DFT results

Within HSE06-D3(BJ)//r²SCAN+rVV10, the etch step (*O)3SiF + HF(g) + iPrOH(g) → (*O)2SiF2 + *OH + CH3(CH(CH3)(OH))(g) (HF breaking the Si-O back bond, with iPrOH as the proton's relay) on amorphous SiO₂ with a surface OH density of 4.1 nm⁻² (Si site with initial bond lengths Si-F 1.58 Å and Si-O 1.60, 1.61, 1.63 Å, breaking the 1.61 Å bond, 1.45 nm² cell) (remark: r2SCAN+rVV10 missed its lab check on barriers; a higher saddle may lie on the way; one patch of a glass that a learned potential made; one site of one small amorphous model; the reference surface relaxed to a lower form; the surface is metastable, as it has a lower form) is found to have an activation barrier (from the adsorbed state) of 1.19 eV.